PbGeSnSSe2 (Amm2)
functional: r2SCAN
remark: doubtful: the cell and its end members may not have kept one structure
energy of mixing from Pb2SnSSe2 and Ge2SnSSe2 in the I4mm structure: 19.75 meV/atom